Computed values

Q: What does r2SCAN+rVV10 give for a freestanding HfO2 membrane with (011) faces and 8 cation layers, derived from the antipolar orthorhombic Pbca polymorph (indexed on a 10.0 × 5.2 × 5.0 Å cell, bare) (remark: not checked against measurements)?
A: The layer-averaged bond length for cation layer 1 (layer 1 outermost, both faces averaged) is 2.035 Å, the layer-averaged bond length for cation layer 2 (layer 1 outermost, both faces averaged) is 2.126 Å, the layer-averaged bond length for cation layer 3 (layer 1 outermost, both faces averaged) is 2.137 Å and the layer-averaged bond length for cation layer 4 (layer 1 outermost, both faces averaged) is 2.134 Å.

Task: estimate the r2SCAN+rVV10 result for a free-standing ZrO2 slab (parent phase: monoclinic P21/c, orientation: (001), cation layers: 6) (with 2 HCl taken up on each face per 27 Å² cell) (remark: not checked against measurements).
Answer: layer-averaged bond length for cation layer 1 (layer 1 outermost, both faces averaged) 2.198 Å, layer-averaged bond length for cation layer 2 (layer 1 outermost, both faces averaged) 2.139 Å and layer-averaged bond length for cation layer 3 (layer 1 outermost, both faces averaged) 2.141 Å